We ran r²SCAN on Zr segregated at the Σ5 (310)[001] symmetric tilt grain boundary in fcc Cu (one solute atom per 0.81 nm²) (remark: not checked against measurements) and found that its free-surface segregation energy, ΔE$_{seg}$^FS, relative to substitutional solute in bulk Cu, for the lowest-energy site on either fracture surface (negative = segregation favored) is -0.59 eV.